Simulation summary

| Crystal | Space group | Case | Theory | Result |
|---|---|---|---|---|
| HfSi2GeO8 | Cmm2 | at 4.5 GPa | r2SCAN-L | calculated band gap 3.08 eV |
| TiPdAl | P63/mmc | - | EAM (force field) | bulk modulus 93 GPa |
| Ga2Mn2YC | P4/mmm | - | HSE | elastic constant C13 55.79 GPa; elastic constant C33 161.9 GPa; elastic constant C44 69.66 GPa; largest spin moment on one atom 3.279 μB; Poisson's ratio (Hill average) 0.210; longitudinal speed of sound in a polycrystal 5.564 km/s |
| BAl6P6As | R3m | - | GGA-PBEsol | formation energy -0.40 eV/atom |